DFT results

[r2SCAN + spin-orbit coupling] monoclinic Ag2Pd(NO2)4 (space group P21/c, #14): spin splitting ΔEVB = 0.00 meV, linear-in-k valence-band spin-splitting parameter = 0.00 eV Å, spin splitting of the conduction band = 0.00 meV, spin-splitting coefficient αCB = 0.00 eV Å
[r²SCAN] Ba2Pd6InSi (space group R-3m): ρλ figure of merit along the worst transport axis = 37.9 ×10⁻¹⁶ Ω m²
[r²SCAN] Ni2Rh2GeSi (space group P4mm): ρλ figure of merit along the worst transport axis = 11.6 ×10⁻¹⁶ Ω m²
[r2SCAN+rVV10] Li2PbNpCl8 (space group P-1): cell volume per atom = 26.9 Å^3/atom
[r2SCAN+U] trigonal Sr3CuFe2O9 (space group P-3m1, #164): Sr 4d PDOS at EF (states/eV/Sr atom) = 0.021, Cu 3d PDOS at EF (states/eV/Cu atom) = 0.18, Fe 3d PDOS at EF (states/eV/Fe atom) = 0.11, O 2p PDOS at EF (states/eV/O atom) = 0.51
[r2SCAN+U] tetragonal AgUF6 (space group P42/mcm, #132): energy separation to the next valence band of the same spin = 0.01 eV
[r²SCAN] trigonal Mg4Ga3 (space group P-3, #147): 4s orbital population per Ga atom (occupied states) = 1.4, occupied Ga 4s band center relative to the Fermi level = -6.42 eV, 4p orbital population per Ga atom (occupied states) = 3.1, occupied Ga 4p band center relative to the Fermi level = -2.88 eV
[r²SCAN] tetragonal Ti2AgSn (space group P4/mmm, #123): average Bader volume of Ti = 12.9 Å³, average Bader volume of Ag = 22.1 Å³, average Bader volume of Sn = 24.9 Å³